{"formula": "bare (111) face of Au", "case": "recoil ejection of Au from the surface, Au PKA (outermost, 9 Au–Au bonds to the surface), E_PKA = 4.587 eV at 0° to the outward normal, 0.87 nm² cell, 0 K, 1 trajectory", "xc": "r²SCAN molecular dynamics", "local magnetic moment in the atomic spheres of the Au at 24.65 fs [μ_B]": 0.00, "local magnetic moment in the atomic spheres of the Au at 51.46 fs [μ_B]": 0.00, "local magnetic moment in the atomic spheres of the Au at 75.64 fs [μ_B]": 0.00, "local magnetic moment in the atomic spheres of the Au at 108.41 fs [μ_B]": 0.00, "local magnetic moment in the atomic spheres of the Au at 144.41 fs [μ_B]": 0.00, "local magnetic moment in the atomic spheres of the Au at 192.41 fs [μ_B]": 0.00}